First-principles data

With HSE06 hybrid DFT, we obtain for GePbSe₄Sr (Ama2) (remark: doubtful: it includes the strain energy of another functional's geometry) a ΔH_mix relative to Sr₂GeSe₄ (Ama2) and Pb₂GeSe₄ (Ama2) of -14.59 meV/atom.